Computed values

r2SCAN+rVV10 predicts that Pd_2 on α-cristobalite SiO₂(101) with 4.9 F/nm² (lowest form found, unreacted with the surface) (remark: this method missed its lab check; this method wrongly makes the bulk metal magnetic) has a per-atom energy with the bulk metal as zero of 3.13 eV.
RPBE predicts that a 6-atom Pd cluster on bare TiC(100) (lowest form found, unreacted with the surface) (remark: the same calculation in r2SCAN+rVV10 missed its lab check; this method wrongly makes the bulk metal magnetic) has a per-atom energy with the bulk metal as zero of 0.22 eV.